Simulation summary

Task: estimate the RPBE result for P-for-Cu substitution at the metastable Σ5 (310)[001] STGB of θ-CuAl₂ (one solute atom per 0.91 nm²) (remark: not checked against measurements).
Answer: Rice-Wang ΔW_sep per solute, no solute migration to a better surface site after cleavage (< 0 embrittling) -0.40 eV

Q: What does PBEsol ΔSCF on r²SCAN+rVV10 geometries give for a surface O atom (bonded to Si, and to Si of the adsorbate; 0.9 Å below the adsorbate-free surface's top heavy atom) beside reacted SiH(NMe2)3 (split into C4H13N2Si (on O) and C2H6N (on Si)) on amorphous SiO₂ after drying, with 1.4 free OH/nm² and exposed, strained Si centers (coverage 0.69 per nm²) (remark: its lab check passed, but had no case like this; one small patch, and a learned potential made the glass; the surface is metastable, as it has a lower form; other products may be lower)?
A: The O 1s core-level binding energy (CLBE, from the surface's pre-adsorption vacuum level, aligned to one measured peak) is 537.61 eV and the oxygen 1s core-electron binding energy shift (ΔCEBE) from the same level in the substrate is -0.56 eV.

Q: What does ωB97M-V/SMD//B3LYP-D4 with 12 explicit outer waters give for the conversion of [AgCl(H₂O)₃] to [AgCl₂]⁻ in water by uptake of one Cl⁻ ion and loss of 3 H₂O (remark: this method missed its lab check; the method's mean absolute error on like measurements is 1.8 log units)?
A: The log10 of the complex formation constant at 25 °C is 1.9 and the ΔrG° at 25 °C is -11.0 kJ mol⁻¹.

Q: What does ωB97M-V//ωB97X-D3(BJ) give for the gas-phase dissociative ionization e⁻ + Fe(CO)4(NCMe) → Fe(CO)3(NCMe) + CO⁺ + 2 e⁻ (NCMe: acetonitrile) (remark: not checked against measurements; the double hybrid and the other functionals disagree)?
A: The thermochemical reaction threshold ΔE(0 K) is 15.17 eV.

Task: estimate the rev-vdW-DF2 result for the reaction Si2H6* → SiH3SiH2* + H* on Si-terminated tetragonal MoSi2(112) precovered with 4.0 N(CH3)2 per nm² (1.24 nm² cell) (remark: this method missed its lab check on clean surfaces' barriers; the barrier may be too high, as the path starts above the reactants' lowest state; the saddle is mainly another motion than the bond's breaking).
Answer: reaction barrier measured from the adsorbed reactant 1.03 eV, reverse activation barrier from the separately adsorbed products 1.45 eV and ETS relative to the gas-phase reactant 0.69 eV

Task: estimate the r²SCAN+rVV10 result for Ga-doped rutile TiO₂ with 2 Ga replacing Ti and 1 O vacancy per 8 formula units (lowest arrangement found, (001) film at +2% biaxial strain, space group P1, the ideal rutile cell's axes a ≤ b) (remark: not checked against measurements).
Answer: cell length a 4.673 Å, b-axis lattice constant 4.673 Å, c-axis length 2.938 Å, V_cell/Z 32.06 Å3 and max(abs(α − 90°), abs(β − 90°), abs(γ − 90°)) 1.8 degrees

Q: What does GGA-PBEsol give for Mg/La co-doped CaTiO₃ perovskite (1 Mg replacing Ti and 2 La replacing Ca per 8 f.u.) (lowest arrangement found, stress-free, space group P1, pseudocubic axes a ≤ b ≤ c) (remark: the same calculation in r2SCAN+rVV10 missed its lab check; the perovskite cell's tilts and polarity may come from its cation order; functionals disagree on how polar it is; the cell is polar, so this may be a frozen ferroelectric's response)?
A: The soft-mode frequency along the a axis is 79 1/cm, the soft-mode frequency along the b axis is 132 1/cm, the ω_soft (E ∥ c) is 87 1/cm, the fractional soft-mode contribution to ε_ion along a is 0.50, the relative weight of the soft mode in the phonon part of the permittivity (E ∥ b) is 0.25 and the soft-mode fraction of the ionic dielectric tensor component ε_ion,cc is 0.11.

Task: estimate the r²SCAN result for an O atom (bonded to 3 Ga; 2.57 Å from the defect) at an O vacancy holding two H (charge 0; as two H on metals; the missing O was bonded to 3 Ga; nearest metals Ga at 1.6 Å, Ga at 2.1 Å, Ga at 2.8 Å, Ga at 2.9 Å and Zn at 3.3 Å) in InGaZnO₄ (amorphous, quench rate = 3 K/ps) (remark: such values missed their lab check; a learned potential made the glass; includes a lasting rearrangement of the glass).
Answer: C_Q(¹⁷O) 5.25 MHz and EFG asymmetry parameter η 0.43